First-principles data

monoclinic BiSc₃S₆ in #11
functional: DFT-r2SCAN
highest polar longitudinal frequency: 385 cm-1

double perovskite Nd₂MgIrO₆
functional: DFT-HSE06
electronic permittivity: 4.80
refractive index: 2.19
birefringence: 0.067
reflectance below the gap: 0.139
electronic polarisability: 16.2 Å³ per formula unit